Simulation summary

ferroelectric LiTaO3 (R3c), Ce on Ta's site by DD-RSH-CAM -> distance from the Ce atom to its nearest neighbour, O (charge -2) 2.22 Å, displacement of the Ce atom from the lattice site (charge -2) 0.10 Å
ordered Hf0.5Zr0.5O2 (P-1), Ce dopant on a Zr site, an ordered alloy by DD-RSH-CAM -> distance from the Ce atom to its nearest neighbour, O (charge 0) 2.13 Å, displacement of the Ce atom from the lattice site (charge 0) 0.05 Å, distance from the Ce atom to its nearest neighbour, O (charge -1) 2.22 Å, displacement of the Ce atom from the lattice site (charge -1) 0.10 Å
ZrSiO4 (I41/amd), Ce on Si's site by r2SCAN meta-GGA -> distance from the Ce atom to its nearest neighbour, O (charge -1) 2.09 Å, displacement of the Ce atom from the lattice site (charge -1) 0.80 Å
α-Ga2O3 (R-3c), Ce on Ga's site by r2SCAN meta-GGA -> distance from the Ce atom to its nearest neighbour, O (charge +1) 2.11 Å, displacement of the Ce atom from the lattice site (charge +1) 0.29 Å